First-principles data

- orthorhombic La₆Co₂Cu (Immm): r²SCAN Fermi-level density of states 0.79 per eV per atom
- tetragonal Ni₁₂SnGe₃ (P4/mmm): r²SCAN net spin moment with SOC 0.41 μB per formula unit
- monoclinic La₆ZnAl₃ (P2₁/m): r²SCAN Fermi-level density of states 0.79 per eV per atom
- rhombohedral PaVCo₂H₆ (R3̄m): r²SCAN magnetization M 0.40 μ_B/atom